r²SCAN run on Sc2AgGa (P4/mmm), Ge_Ga center, 1/8 substitution finished: density of states N(E) averaged over approximately EF ± 0.4 eV = 0.664 states/eV per atom
GGA-PBEsol run on TiMo2Si2C5 (R3m), neutral Vac_Ti center, 40-atom simulation cell finished: density of states N(E) averaged over approximately EF ± 0.4 eV = 0.363 states/eV per atom